Computed values

| Crystal | Case | Functional | Remark | Mean d(O-Ti) of the bonds to the surface [Å] | Average Bader partial charge of the largest surface-bound fragment of a molecule [e] | Difference in cell dipole moment, inhibited minus uninhibited surface (positive if its positive end points outward) [e Å] |
|---|---|---|---|---|---|---|
| clean TiN(100) | full inhibitor layer of butanoic acid (bound by nPrCOOH → C4H7O2* + ½ H2), 1.78 nm² slab cell, inhibitor loading 5.6 molecules/nm² | r2SCAN+rVV10 | its electronic state is in doubt | 2.05 | -0.69 | -0.32 |